{"compound": "thermal ALD of W on W(110) using WCl₅ and N₂H₄", "system": "doses: 10 Pa for 2 s then 100 Pa for 10 s, with 5 s purges", "method": "a mean-field microkinetic model on r²SCAN+rVV10//rev-vdW-DF2 (worse than guessing on published processes)", "remark": "this model missed its lab check; saturation is unsure, as dense layers rebuild the surface; no growth of W, with solid W2N favoured; that may be false, as this functional puts deposition too far uphill", "net number of W atoms deposited per unit area per cycle at 100 °C [atoms/nm²]": 0.00, "net number of W atoms deposited per unit area per cycle at 300 °C [atoms/nm²]": 0.00}